Simulation summary

With r2SCAN+rVV10 with HSE06 band edges, we obtain for I41/amd Mo2N(001) on I4/mmm Ba2HfS4(001) (remark: this method failed a lab check: a barrier's change between two metals on one substrate) an n-type SBH of -0.682 eV and a p-type SBH of 2.30 eV.
Calculations on P4/mmm CoPt(001) on Pnma Ba3GeO(010) with r2SCAN+rVV10 (remark: this method failed a lab check: work of separation) yield a work per unit area to separate the interface into two free surfaces of 1.39 J/m2.
With r2SCAN+rVV10, we obtain for Fm-3m Al(100) on I-4 ZnAl2Se4(100) a minimum atom–atom distance between film and substrate of 2.42 Å and an interfacial dipole of -1.34 eV.
Calculations on Ni3Sn4(001) [C2/m]/GeTe(100) [Fm-3m] with r2SCAN+rVV10 (remark: this method failed a lab check: work of separation) yield a work per unit area to separate the interface into two free surfaces of 1.04 J/m2.
With r2SCAN+rVV10 with HSE06 band edges, we obtain for P-3c1 Mg4Nb2O9(0001) on P63/mmc WSe2(0001) a valence band offset of the film with respect to the substrate of -0.863 eV and a conduction band offset of the film with respect to the substrate of 2.97 eV.
With r2SCAN+rVV10, we obtain for ScGe(010) [Cmcm]/RuO2(110) [P42/mnm] a work per unit area to separate the interface into two free surfaces of 3.22 J/m2, a minimum atom–atom distance between film and substrate of 2.00 Å and a ΔΦ (film relative to the substrate) of -2.46 eV.
With r2SCAN meta-GGA, we obtain for HfSiO4 with a NiTi metal gate (remark: a learned potential made the glass) a workfunction of the detached gate metal of 3.44 eV and a work of separation with slabs frozen at the interface geometry of 2.29 J/m2.
With r2SCAN+rVV10, we obtain for WC(10-10) [P-6m2]/MgS(100) [Fm-3m] a minimum atom–atom distance between film and substrate of 1.87 Å and an interfacial dipole of 1.53 eV.